DFT results

Crystal, Symmetry, System, Method, Remark, Result
Ag2Cu, P4/nmm, -, HSEsol, -, electronic density of states near the Fermi level (within about 0.2 eV) 0.220 states/eV per atom
SrCo3Ga2, P6/mmm, -, r2SCAN meta-GGA, -, electronic density of states near the Fermi level (within about 0.2 eV) 0.561 states/eV per atom; electron spin polarization in an energy window around EF -40.13 %; largest atomic spin magnetic moment 1.473 μ_B
Cu5Ga, Cmmm, +1% biaxial strain in the (001) plane, r2SCAN+D3(BJ)-ATM, -, electronic density of states near the Fermi level (within about 0.2 eV) 0.308 states/eV per atom; E_strained − E_unstrained 1.160 meV per atom; mean in-plane stress (negative in compression) 1.390 GPa
GeSnS2Te2, P3m1, on the lattice of TiSnS2Te2, rVV10, -, electronic density of states near the Fermi level (within about 0.2 eV) 0.565 states/eV per atom
A15 V3Sn, -, -1.5% uniaxial strain along [110], HSE06 hybrid DFT, -, electronic density of states near the Fermi level (within about 0.2 eV) 0.812 states/eV per atom; E_strained − E_unstrained 0.356 meV per atom; uniaxial tensile stress (negative in compression) -0.788 GPa
WRu3Al2, P4/mmm, -1% biaxial strain in the (100) plane, r2SCAN+SOC, -, electronic density of states near the Fermi level (within about 0.2 eV) 0.467 states/eV per atom; mean in-plane stress (negative in compression) -3.910 GPa
TiAu5, Cmmm, at 5 GPa, DFT (PBEsol), -, electronic density of states near the Fermi level (within about 0.2 eV) 0.738 states/eV per atom; electron spin polarization in an energy window around EF 26.27 %; largest atomic spin magnetic moment 0.430 μ_B
Ta2WZrC4, Cmmm, on the lattice of Ta2WTiC4, OFR2, -, electronic density of states near the Fermi level (within about 0.2 eV) 0.283 states/eV per atom
Zr4AgGa, I422, -, r2SCAN+SOC, -, electronic density of states near the Fermi level (within about 0.2 eV) 1.036 states/eV per atom
tetragonal yttrium dicarbide, I4/mmm, -2% uniaxial strain along [110], MS2, -, electronic density of states near the Fermi level (within about 0.2 eV) 0.253 states/eV per atom; average Fermi velocity 9.273 10⁵ m/s
ZrAlSe, P4/nmm, on the lattice of ZrGaSe, SCAN+rVV10, -, electronic density of states near the Fermi level (within about 0.2 eV) 0.449 states/eV per atom
HfZr2, P6/mmm, -, LDA (VWN), -, electronic density of states near the Fermi level (within about 0.2 eV) 0.812 states/eV per atom; average Fermi velocity 3.548 10⁵ m/s
MoPtZn, P4mm, -, MS1, -, electronic density of states near the Fermi level (within about 0.2 eV) 0.520 states/eV per atom
Ti2CAs, P6_3/mmc, -, TPSS, -, electronic density of states near the Fermi level (within about 0.2 eV) 0.604 states/eV per atom
Cs2BaPtO4, I-4m2, -, r2SCAN+D3(BJ)-ATM, -, electronic density of states near the Fermi level (within about 0.2 eV) 1.291 states/eV per atom
GaSnSe3, P-31m, "+1.5% biaxial strain in the (0001) plane, other dimensions held", PBEsol+D3, -, electronic density of states near the Fermi level (within about 0.2 eV) 0.114 states/eV per atom
D022 niobium trialuminide, I4/mmm, -2.4% biaxial strain in the (110) plane, DFT-LDA, -, electronic density of states near the Fermi level (within about 0.2 eV) 0.151 states/eV per atom; average Fermi velocity 2.923 10⁵ m/s; E_strained − E_unstrained 21.11 meV per atom; mean in-plane stress (negative in compression) -9.498 GPa
Y4RuZn3, P4/mmm, -, r2SCAN+rVV10, -, electronic density of states near the Fermi level (within about 0.2 eV) 0.735 states/eV per atom
Y2HfN3, P-3m1, -, LDA+SOC, -, electronic density of states near the Fermi level (within about 0.2 eV) 0.187 states/eV per atom
FeRhCoSi, F-43m, +1% uniaxial strain along [001], rev-vdW-DF2, -, electronic density of states near the Fermi level (within about 0.2 eV) 1.424 states/eV per atom; average Fermi velocity 1.953 10⁵ m/s; electron spin polarization in an energy window around EF -70.24 %; largest atomic spin magnetic moment 2.778 μ_B; E_strained − E_unstrained -0.865 meV per atom; uniaxial tensile stress (negative in compression) -1.843 GPa
La4Se3S, Pm-3m, on the lattice of Y4Se3S, DFT-LDA, "doubtful: the k-mesh, or the interpolation on it, may be too coarse", electronic density of states near the Fermi level (within about 0.2 eV) 0.377 states/eV per atom
Ti3Zn2Ga, P4/mmm, "+1.5% biaxial strain in the (001) plane, other dimensions held", HISS, -, electronic density of states near the Fermi level (within about 0.2 eV) 0.611 states/eV per atom; E_strained − E_unstrained 6.078 meV per atom; mean in-plane stress (negative in compression) 3.886 GPa
Ge2Pb5C, Pmm2, -, DFT-LDA, -, electronic density of states near the Fermi level (within about 0.2 eV) 0.359 states/eV per atom
Ag2LaInSi, I4mm, -, r2SCAN meta-GGA, -, electronic density of states near the Fermi level (within about 0.2 eV) 0.361 states/eV per atom; orientationally averaged unscreened plasma frequency 4.649 eV; Drude plasma frequency for light polarized in the basal plane 4.269 eV; intraband plasma energy for polarisation parallel to the c axis 5.330 eV; mean ρ0 × λ over crystal directions 16.72 10⁻¹⁶ Ω m²; (ρλ)_ab 20.02 10⁻¹⁶ Ω m²
YGe3, Cmcm, "+2% uniaxial strain along [010], other dimensions held", r2SCAN meta-GGA, -, electronic density of states near the Fermi level (within about 0.2 eV) 0.284 states/eV per atom; E_strained − E_unstrained 3.736 meV per atom; uniaxial tensile stress (negative in compression) 2.795 GPa
CrPd4, I4/m, -, r2SCAN+rVV10, not the ground state, electronic density of states near the Fermi level (within about 0.2 eV) 1.174 states/eV per atom; electron spin polarization in an energy window around EF 70.54 %; largest atomic spin magnetic moment 3.491 μ_B
MgH2, Fm-3m, -, HSE06 hybrid DFT, -, electronic density of states near the Fermi level (within about 0.2 eV) 0.044 states/eV per atom
Zr2MgAl, Pmmm, on the lattice of Zr2ZnAl, DFT (PBEsol), -, electronic density of states near the Fermi level (within about 0.2 eV) 0.738 states/eV per atom; average Fermi velocity 3.561 10⁵ m/s; orientationally averaged unscreened plasma frequency 4.280 eV; mean ρ0 × λ over crystal directions 11.25 10⁻¹⁶ Ω m²
HfFeIrZn, F-43m, on the lattice of TiFeIrZn, r2SCAN meta-GGA, "doubtful: the run may have ended in a false, metastable or unconverged electronic or spin state", electronic density of states near the Fermi level (within about 0.2 eV) 0.973 states/eV per atom; average Fermi velocity 2.049 10⁵ m/s; electron spin polarization in an energy window around EF -82.07 %; largest atomic spin magnetic moment 1.428 μ_B
TaMoGe2Si2, Amm2, -, DFT (PBEsol), -, electronic density of states near the Fermi level (within about 0.2 eV) 0.282 states/eV per atom; arithmetic mean of the Voigt and Reuss shear moduli 151.0 GPa; E_VRH 356.9 GPa; Poisson's ratio νH in the Hill approximation 0.182; isotropic aggregate VP 6.543 km/s; vt (polycrystal) 4.080 km/s
Ti3Pd, Pm-3n, -, WC, "doubtful: the average over energy may be far from the value at the Fermi level itself, and can even change the other way", electronic density of states near the Fermi level (within about 0.2 eV) 1.322 states/eV per atom
BaAuIn, P-6m2, -, SG4, -, electronic density of states near the Fermi level (within about 0.2 eV) 0.628 states/eV per atom; average Fermi velocity 5.511 10⁵ m/s; orientationally averaged unscreened plasma frequency 4.605 eV; Drude plasma frequency for light polarized in the basal plane 4.759 eV; intraband plasma energy for polarisation parallel to the c axis 4.279 eV; mean ρ0 × λ over crystal directions 15.88 10⁻¹⁶ Ω m²